compound  space group  functional  result
Ba2Mg3Au2  C2/m  r2SCAN meta-GGA  bulk modulus 34 GPa
SrWF5  C2/c, #15  r2SCAN+U  volume 17.7 Å³/atom